Simulation summary

[r2SCAN meta-GGA] monoclinic KSrBi2 (C2/m, No. 12): average vacancy-set energy = 0.53 eV
[r²SCAN+rVV10] orthorhombic KRhCd3(010) surface (Imma, No. 74): E_surf = 0.76 J/m2
[r2SCAN meta-GGA] U2Rh3Ge5 (Cmc21): formation energy from the elements = -0.60 eV atom⁻¹
[r2SCAN meta-GGA] alpha-gadolinium metal(10-11) surface: meta-GGA (r2SCAN) adsorption energy for *H = -1.03 eV, meta-GGA (r2SCAN) adsorption energy for *N = -3.39 eV, difference in adsorption energies (H minus N) at the r²SCAN level = 2.358 eV